[DFT (r2SCAN)] LuNbO4 in I41/amd, at 6 GPa: cell length a = 7.043 Å, c-axis lattice parameter = 6.532 Å, crystallographic density D_x = 6.803 g/cm3, average nearest-neighbour interatomic distance = 1.890 Å, average distance from the Nb site to its 4 nearest neighbors = 1.830 Å
[AM05] Ba6S5Te in C2/m: ΔH_f = -1.99 eV per atom
[LAK] KBa2O6At in R-3: electron effective mass = 0.77 m_0
[DSH] In3GaTeSe3 in Pm: theoretical VBM–CBM gap = 1.60 eV
[MACE-MPA-0 (machine-learned potential)] intermetallic Ta5Pd2 in I4/mmm, under biaxial strain of +2.4% in the (001) plane: cell volume per atom = 17.6 Å³ per atom
[DFT (LDA)] InGaSeTe in P3m1, under biaxial strain of -1% in the (0001) plane: strain energy per atom = 1.599 meV/atom, average in-plane stress (tensile positive) = -0.810 GPa
[DFT (r2SCAN)] Ta5Mo in P2/m: cell length a = 2.862 Å, b-axis lattice constant = 4.600 Å, c-axis lattice parameter = 8.018 Å, crystallographic density D_x = 15.74 g/cm3, average nearest-neighbour interatomic distance = 2.797 Å, mean separation ⟨d⟩ between molybdenum and its 8 closest neighbors = 2.807 Å
[DFT-PBEsol] Zr6C3N2 in C2/m: bulk modulus K = 209 GPa
[DFT (r2SCAN)] lithium sodium niobium selenide (Li2NaNbSe4) in I-42m (remark: doubtful: it relaxed to a cell whose proportions differ from the given one's by over 8%; without LO-TO splitting): top zone-centre optical mode = 349 1/cm
[r2SCAN+rVV10] Ge2SeTe in R3m, -1.5% axial strain in the [1-100] direction (remark: without LO-TO splitting): top zone-centre optical mode = 222 1/cm
[vdW-DF3-opt2] intermetallic Sc3RuAg2 in P4/mmm, -1% axial strain in the [001] direction: N(E) within ~0.2 eV of E_F = 0.666 states/eV per atom, strain energy per atom = 0.400 meV/atom, uniaxial stress (+ tensile, − compressive) = -0.853 GPa
[WC] intermetallic CdGa in P-6m2, with the lattice vectors of MgGa: theoretical VBM–CBM gap = 0.00 eV